formula & method & remark & shortest bond from adsorbate C to surface Ir [Å] & longest C-C bond length within the adsorbate [Å] \\
\hline
CHCHCHCHCH adsorbed on the Ir (100) facet & rev-vdW-DF2 & some starts fell apart, so it may be short-lived & 2.03 & 1.51 \\